{"compound": "cubic Pa2Ru6P", "space_group": "Fm-3m", "method": "r²SCAN", "reflectance (λ = 450 nm) [%]": 53, "reflectance (λ = 550 nm) [%]": 49, "reflectance (λ = 633 nm) [%]": 52, "reflectance (λ = 650 nm) [%]": 53}
{"compound": "tetragonal NiRh2Pt", "space_group": "I-4m2", "method": "r²SCAN", "reflectance (λ = 450 nm) [%]": 72, "reflectance (λ = 550 nm) [%]": 79, "reflectance (λ = 633 nm) [%]": 79, "reflectance (λ = 650 nm) [%]": 79}